When intermetallic Y$_2$VRu$_3$ [P6$_3$/mmc, hexagonal] is calculated with DFT-r2SCAN, the Drude plasma frequency is 2.7 eV, the RMS Fermi speed is 0.29 ×10⁶ m/s, the ħω_ln is 13 meV, the λ-weighted rms phonon frequency √⟨ω²⟩ is 15 meV, the electron-phonon coupling constant λ times mean square phonon energy is 190 meV² and the phonon energy at 50% of the integrated e-ph coupling strength λ is 13 meV.

When La(SH)$_3$ [P6$_3$/m, hexagonal] is calculated with DFT-r2SCAN, the root mean square atomic displacement (La, ∥ c, 298 K) is 0.095 Å, the rms thermal displacement of La atoms normal to the c axis at 298 K is 0.110 Å, the root mean square atomic displacement (H, ∥ c, 298 K) is 0.271 Å, the rms thermal displacement of H atoms normal to the c axis at 298 K is 0.210 Å, the root mean square atomic displacement (S, ∥ c, 298 K) is 0.124 Å and the rms thermal displacement of S atoms normal to the c axis at 298 K is 0.121 Å.

We ran DFT-r2SCAN on BaCa$_2$Si$_3$O$_9$ [P$\bar{1}$, triclinic] and found that its one-dimensional r.m.s. amplitude of vibration of barium atoms at 0 K is 0.038 Å, its one-dimensional r.m.s. amplitude of vibration of calcium atoms at 0 K is 0.049 Å, its one-dimensional r.m.s. amplitude of vibration of silicon atoms at 0 K is 0.042 Å and its one-dimensional r.m.s. amplitude of vibration of oxygen atoms at 0 K is 0.058 Å.

We ran r2SCAN and r2SCAN+rVV10 on thallium chloride (TlCl$_2$) [I4$_1$/a, tetragonal] and found that its static ε$_r$ is 11.9.

We ran r2SCAN + SOC on electrons in 2H-MoSe2 [P63/mmc] (remark: The undoped crystal's own electrons and holes change the coefficient by 10 μV/K or more up to 10¹⁸ per cm³ at 900 K, and the second set's often at heavier doping and lower temperature too. Those values hang on the gap, and on giving electrons and holes the same relaxation time. r2SCAN usually makes a gap too narrow. HSE06 gives these bands a gap of 1.46 eV) and found that its peak relaxation-time-normalized power factor at room temperature is 34 ×10¹⁰ W/(m K² s), its peak relaxation-time-normalized power factor at 600 K is 75 ×10¹⁰ W/(m K² s) and its peak relaxation-time-normalized power factor at 900 K is 96 ×10¹⁰ W/(m K² s).

We ran r2SCAN+rVV10 on PBr$_7$ [Pnma, orthorhombic] and found that its one-dimensional r.m.s. amplitude of vibration of phosphorus atoms at 298 K is 0.193 Å and its one-dimensional r.m.s. amplitude of vibration of bromine atoms at 298 K is 0.220 Å.

We ran r2SCAN + SOC on yttrium scandium indium selenide (Y$_2$ScIn$_3$Se$_6$) [C2/m, monoclinic] (remark: The undoped crystal's own electrons and holes change the coefficient by 10 μV/K or more up to 10¹⁸ per cm³ at 900 K, and the second set's often at heavier doping and lower temperature too. Those values hang on the gap, and on giving electrons and holes the same relaxation time. r2SCAN usually makes a gap too narrow. HSE06 gives these bands a gap of 0.95 eV) and found that its intrinsic Seebeck coefficient along the direction of highest electrical conductivity at 600 K is 567 uV/K, its intrinsic Seebeck coefficient along the direction of highest electrical conductivity at 900 K is 387 uV/K, its intrinsic S at T = 600 K along the principal axis with the second-largest σ is 81 uV/K, its intrinsic S at T = 900 K along the principal axis with the second-largest σ is 76 uV/K, its undoped Seebeck coefficient along the third-best conducting direction at 600 K is 118 uV/K and its undoped Seebeck coefficient along the third-best conducting direction at 900 K is 93 uV/K.

We ran HSE06 + SOC on holes in YPd2Sb [Fm-3m] and found that its thermopower S with 1e+18 carriers/cm³ at 900 K is -15 uV/K, its thermopower S with 1e+19 carriers/cm³ at 900 K is -15 uV/K, its thermopower S with 1e+20 carriers/cm³ at 900 K is -14 uV/K and its thermopower S with 1e+21 carriers/cm³ at 900 K is -3 uV/K.

When eta-Ti$_3$Cu$_3$O is calculated with DFT-r2SCAN, the vibrational Helmholtz free energy at 50 K is 43 meV/atom, the vibrational Helmholtz free energy at 100 K is 41 meV/atom, the vibrational Helmholtz free energy at 200 K is 28 meV/atom, the vibrational Helmholtz free energy at 298 K is 5 meV/atom, the vibrational Helmholtz free energy at 600 K is -106 meV/atom and the vibrational Helmholtz free energy at 1000 K is -311 meV/atom.

When MgSe2O5 [Pbcn] is calculated with DFT-r2SCAN, the √⟨u_a²⟩ of Mg at 298 K is 0.090 Å, the Mg rms displacement from equilibrium along b, ⟨u_b²⟩^(1/2), at 298 K is 0.084 Å, the root mean square atomic displacement (Mg, ∥ c, 298 K) is 0.085 Å, the √⟨u_a²⟩ of Se at 298 K is 0.077 Å, the Se rms displacement from equilibrium along b, ⟨u_b²⟩^(1/2), at 298 K is 0.081 Å and the root mean square atomic displacement (Se, ∥ c, 298 K) is 0.090 Å.

We ran HSE06 + SOC on BaAgInSe3 [P21/m] and found that its undoped conductivity σ divided by scattering time τ at 900 K is 0.0016 ×10¹⁸ per Ω m s.

We ran r2SCAN + SOC on LaBiOSe$_2$ [P4/nmm, tetragonal] (remark: The undoped crystal's own electrons and holes change the coefficient by 10 μV/K or more up to 10¹⁹ per cm³ at 600 K and up to 10²⁰ at 900 K, and the second set's often at heavier doping and lower temperature too. Those values, of which some even have their sign reversed, hang on the gap, and on giving electrons and holes the same relaxation time. r2SCAN usually makes a gap too narrow. HSE06 gives these bands a gap of 0.44 eV) and found that its 300 K thermoelectric power (TEP) without doping is -217 uV/K, its 600 K thermoelectric power (TEP) without doping is -144 uV/K and its 900 K thermoelectric power (TEP) without doping is -123 uV/K.

We ran r2SCAN+rVV10 on TeF4 [P212121] and found that its theoretical E$_g$ is 4.96 eV.

When scheelite-type SrZnF$_4$ is calculated with DFT-r2SCAN, the isochoric specific heat capacity (298 K) is 0.576 J g⁻¹ K⁻¹.

We ran HSE06 + SOC on barium magnesium silicide (BaMg$_2$Si$_2$) [I4/mmm, tetragonal] and found that its 300 K thermoelectric power (TEP) without doping is 5 uV/K, its 600 K thermoelectric power (TEP) without doping is 8 uV/K and its 900 K thermoelectric power (TEP) without doping is 4 uV/K.

We ran DFT-r2SCAN on barium silver fluoride (Ba$_2$AgF$_6$) [Cmce, orthorhombic] and found that its nearest-neighbour bond length d(Ag–F) is 2.07 Å and its nearest-neighbour bond length d(Ba–F) is 2.61 Å.